{"compound": "rhombohedral MgLiNa2B6C6", "space_group": "R3, No. 146", "method": "r²SCAN", "volumetric mass density [g/cc]": 2.32, "energy above the lowest-energy combination of other phases [meV atom⁻¹]": 53, "E_coh per atom [eV atom⁻¹]": 5.70, "density of states at the Fermi level [per eV per atom]": 0.18}
{"compound": "β-As2Te3", "space_group": "R-3m", "method": "HSE", "theoretical VBM–CBM gap [eV]": 0.52, "observed": "As2Te3 (amorphous): optical gap = 0.83 eV (300 K, liquid quenched)"}
{"compound": "orthorhombic Co3BeSi4 (cobalt beryllium silicide)", "space_group": "Immm, No. 71", "method": "r²SCAN", "atomic volume [Å³ per atom]": 11.5}
{"compound": "trigonal LaAlWO6 (lanthanum aluminum tungsten oxide)", "space_group": "P312, No. 149", "method": "r²SCAN", "bulk modulus K [GPa]": 153}